Computed values

With HSE06, we obtain for AuZnCa2N [P4/mmm, tetragonal] a formation enthalpy of -0.5 eV per atom. Calculations on Al4InP5 [I-4, tetragonal] with LAK yield a formation enthalpy of -0.7 eV per atom. Calculations on Hg8S7Se [P3m1, trigonal] with PET-MAD-S 1.6 (machine-learned potential) yield a formation enthalpy of -0.2 eV per atom. Calculations on In4AsP3 [Cm, monoclinic] with r²SCAN yield a formation enthalpy of -0.4 eV per atom. Calculations on HgTlInSnI4 [Cm] with HSE06 yield a formation enthalpy of -0.6 eV per atom. Calculations on PtWS3Te [P3m1, trigonal] with HSE06 (remark: doubtful: it includes the strain energy of another functional's geometry) yield a formation enthalpy of -0.3 eV per atom. Calculations on Al3Ru2Cd [P4/mmm, tetragonal] with PET-OMAD-S (machine-learned potential) yield a formation enthalpy of -0.5 eV per atom. With LDA, we obtain for PTe [I4/mmm, tetragonal] a formation enthalpy of 0.2 eV per atom. Calculations on InZn2Rh3 [P4/mmm, tetragonal] with r²SCAN yield a formation enthalpy of -0.5 eV per atom. Calculations on Ga3In3Y2As8 [P3m1, trigonal] with PET-OMat-S (machine-learned potential) yield a formation enthalpy of -0.4 eV per atom. Calculations on La2Y2PSbBi2 [P2/m, monoclinic] with BEEF-vdW yield a formation enthalpy of -1.1 eV per atom. Calculations on IrYPO [P4/nmm, tetragonal] with PBEsol yield a formation enthalpy of -2.0 eV per atom. With r²SCAN, we obtain for Hg2Cd2SeTe3 [R3m, rhombohedral] a formation enthalpy of -0.4 eV per atom. Calculations on Ti3Y [Cmcm, orthorhombic] with r²SCAN yield a formation enthalpy of 0.2 eV per atom. Calculations on Mg5CaAs4 [P-3m1, trigonal] with LDA yield a formation enthalpy of -0.8 eV per atom. With HSE06, we obtain for ZnPbS2 [Pmn21, orthorhombic] a formation enthalpy of -0.7 eV per atom. With SevenNet-0 (machine-learned potential), we obtain for AlScB2N4 [Pm, monoclinic] a formation enthalpy of -1.1 eV per atom. Calculations on AlK2H5 [P4/mmm, tetragonal] with N12 yield a formation enthalpy of -0.1 eV per atom. Calculations on Hf2NbSiC4 [P3m1, trigonal] with HSE06 yield a formation enthalpy of -0.1 eV per atom. Calculations on Au2AsPO8 [C2, monoclinic] with r²SCAN yield a formation enthalpy of -1.1 eV per atom. Calculations on Mg3ZnSr3Si2 [P-62m, hexagonal] with MACE-MPA-0 (machine-learned potential) yield a formation enthalpy of -0.3 eV per atom. With r²SCAN, we obtain for BiLi2Cs [Pmmn, orthorhombic] a formation enthalpy of -0.6 eV per atom. With HSE06, we obtain for SnNaH [Ama2, orthorhombic] a formation enthalpy of -0.1 eV per atom. Calculations on InAuIrHf [F-43m, cubic] with AM05 yield a formation enthalpy of -0.4 eV per atom. Calculations on CsRbSeF6 [P3m1] with OFR2 yield a formation enthalpy of -2.2 eV per atom. Calculations on Nb2TaSiC4 [P3m1, trigonal] with BEEF-vdW yield a formation enthalpy of 0.0 eV per atom. With PET-OMAD-S (machine-learned potential), we obtain for AlGaSb2 [P21/m, monoclinic] a formation enthalpy of 0.0 eV per atom. Calculations on Al3InP4 [P3m1, trigonal] with PBEsol yield a formation enthalpy of -0.5 eV per atom. Calculations on Pd2WNb [Pmmm, orthorhombic] with HSE06 (remark: doubtful: it includes the strain energy of another functional's geometry) yield a formation enthalpy of -0.1 eV per atom. Calculations on Ba2MgF6 [I4/mmm] with PBEsol yield a formation enthalpy of -3.8 eV per atom. Calculations on Rh4Mg3CaN4 [I-42m, tetragonal] with MS-B86bl yield a formation enthalpy of -0.2 eV per atom. Calculations on NbTiSi2As2 [P4mm, tetragonal] with SevenNet-0 (machine-learned potential) yield a formation enthalpy of -0.6 eV per atom.